First-principles data

compound; space group; case; experiment; functional; remark; result
S4 Ta1 Zr1; P2/m; -; -; r2SCAN+rVV10; -; density of electronic states g(E) within roughly 0.2 eV on either side of the Fermi level 0.336 states/eV per atom
Al1 Ge1 O6 Si1; P2; (001) biaxial strain, ε∥ = +1.6%, ε⊥ = 0; -; DFT (LDA); -; "density of electronic states g(E) within roughly 0.2 eV on either side of the Fermi level 0.750 states/eV per atom; avg. in-plane stress (+ = tension) 3.346 GPa"
Ag2 Au1 Bi2; Cmce; P = 2 GPa; -; DFT-r2SCAN; -; density of electronic states g(E) within roughly 0.2 eV on either side of the Fermi level 0.404 states/eV per atom
Fe1 N1 O2 Sr1; P4/mmm; P = 5 GPa; -; DFT-PBEsol; -; "density of electronic states g(E) within roughly 0.2 eV on either side of the Fermi level 0.435 states/eV per atom; spin polarisation in the vicinity of the Fermi level -13.65 %; maximum site-projected spin moment 1.830 μB"
Cu3 Ir1; I4/mmm; constrained to the NiCu3 lattice; -; DFT-PBE; -; "density of electronic states g(E) within roughly 0.2 eV on either side of the Fermi level 0.708 states/eV per atom; mean Fermi speed 2.551 10⁵ m/s"
NiAs-type CrTe; P63/mmc; -1% biaxial strain in the (0001) plane; unstrained CrTe (NiAs type, P63/mmc): ordered moment = 2.45 μB (for Cr); DFT-PBE; not the ground state; "density of electronic states g(E) within roughly 0.2 eV on either side of the Fermi level 1.220 states/eV per atom; mean Fermi speed 2.944 10⁵ m/s; maximum site-projected spin moment 3.326 μB; energy relative to the unstrained structure 0.798 meV atom⁻¹; avg. in-plane stress (+ = tension) -0.563 GPa"
Al4 La1 Ti1; P6/mmm; +4.5% strain along [11-20], no Poisson relaxation; -; DFT-PBEsol; -; "density of electronic states g(E) within roughly 0.2 eV on either side of the Fermi level 0.697 states/eV per atom; energy relative to the unstrained structure 19.20 meV atom⁻¹; uniaxial stress σ (positive in tension) 6.560 GPa"
MnFe4Pd2Ni3; P4mm; +1.5% uniaxial strain along [100]; -; DFT-PBE; -; "density of electronic states g(E) within roughly 0.2 eV on either side of the Fermi level 0.812 states/eV per atom; spin polarisation in the vicinity of the Fermi level -58.07 %; maximum site-projected spin moment 3.541 μB; energy relative to the unstrained structure 1.706 meV atom⁻¹; uniaxial stress σ (positive in tension) 2.809 GPa"
NiAs-type platinum monobismuthide; -; -; -; DFT-PBEsol; -; "density of electronic states g(E) within roughly 0.2 eV on either side of the Fermi level 0.458 states/eV per atom; mean Fermi speed 9.123 10⁵ m/s"
Ag2 Au1 Sn1; Amm2; -; -; r2SCAN+rVV10; -; density of electronic states g(E) within roughly 0.2 eV on either side of the Fermi level 0.264 states/eV per atom
TiPtSiGe; Pmc21; +1.5% biaxial strain in the (001) plane; -; DFT-r2SCAN; -; "density of electronic states g(E) within roughly 0.2 eV on either side of the Fermi level 0.498 states/eV per atom; energy relative to the unstrained structure 3.697 meV atom⁻¹; avg. in-plane stress (+ = tension) 2.443 GPa"
ordered Zr0.5Ti0.5Se2; P-4m2; P = 1.5 GPa; -; DFT-PBEsol; doubtful; density of electronic states g(E) within roughly 0.2 eV on either side of the Fermi level 0.135 states/eV per atom
Pt1 S2 Se2 Ti1; C2/m; -; -; r2SCAN+rVV10; doubtful; density of electronic states g(E) within roughly 0.2 eV on either side of the Fermi level 0.090 states/eV per atom
Ta2W3C2N3; P3m1; +0.5% biaxial strain in the (0001) plane; -; DFT-PBEsol; -; "density of electronic states g(E) within roughly 0.2 eV on either side of the Fermi level 0.172 states/eV per atom; energy relative to the unstrained structure 1.278 meV atom⁻¹; avg. in-plane stress (+ = tension) 4.165 GPa"
Hf3 N4 Nb1; Pm-3m; -; -; LAK; -; density of electronic states g(E) within roughly 0.2 eV on either side of the Fermi level 0.392 states/eV per atom
Sc2Nb2CN3; R-3m; -2% biaxial strain in the (0001) plane; -; DFT (LDA); -; density of electronic states g(E) within roughly 0.2 eV on either side of the Fermi level 0.353 states/eV per atom
Pt3 Se5 Te1; P3m1; biaxially strained by +3% in the (0001) plane; -; MS2; doubtful: the average over energy may be far from the value at the Fermi level itself, and can even change the other way; density of electronic states g(E) within roughly 0.2 eV on either side of the Fermi level 0.244 states/eV per atom
B2 cobalt aluminide; -; P = 6 GPa; -; DFT-PBEsol; -; "density of electronic states g(E) within roughly 0.2 eV on either side of the Fermi level 0.384 states/eV per atom; mean Fermi speed 3.034 10⁵ m/s"
B31 nickel monosilicide; -; (010) biaxial strain, ε∥ = -2.4%, ε⊥ = 0; -; DFT-PBEsol; -; "density of electronic states g(E) within roughly 0.2 eV on either side of the Fermi level 0.231 states/eV per atom; avg. in-plane stress (+ = tension) -9.946 GPa"
Ti2IrPdSi4; Pm; +1.5% uniaxial strain along [010]; -; DFT-PBE; -; "density of electronic states g(E) within roughly 0.2 eV on either side of the Fermi level 0.556 states/eV per atom; energy relative to the unstrained structure 1.039 meV atom⁻¹; uniaxial stress σ (positive in tension) 1.603 GPa"
Cu1 Ge1 Sb2 Te5; P3m1; -0.5% [1-100] uniaxial strain; -; rev-vdW-DF2; -; "density of electronic states g(E) within roughly 0.2 eV on either side of the Fermi level 0.463 states/eV per atom; energy relative to the unstrained structure 0.021 meV atom⁻¹; uniaxial stress σ (positive in tension) -0.145 GPa"
Ge7 Pb1; Pmm2; applied [100]–[010] shear of +4.5%; -; DFT-r2SCAN; -; "density of electronic states g(E) within roughly 0.2 eV on either side of the Fermi level 0.042 states/eV per atom; energy relative to the unstrained structure 4.896 meV atom⁻¹; shear component of the stress tensor 1.402 GPa"
delta2-molybdenum mononitride; -; applied [1-100]–[11-20] shear of +6.75%; -; SCAN; -; "density of electronic states g(E) within roughly 0.2 eV on either side of the Fermi level 0.464 states/eV per atom; mean Fermi speed 7.107 10⁵ m/s"
Ge2 Hf1 Si2 Ti3; Pmmm; -; -; DFT (LDA); -; density of electronic states g(E) within roughly 0.2 eV on either side of the Fermi level 0.583 states/eV per atom